## neptunium monosulfide in Pm$\bar{3}$m, neutral vacant S site (Va$_\text{S}$), 32-atom supercell, Np-rich conditions
SevenNet-l3i5 (machine-learned potential) results
formation energy E$_{f}$: 0.88 eV

## AlGa$_{6}$Sb$_{7}$ in R3, neutral antisite Al on the Ga sublattice (Al$_\text{Ga}$) (site 2 of 2), 28-atom cell, chemical potentials of the pure elements
r2SCAN results
formation energy E$_{f}$: -0.04 eV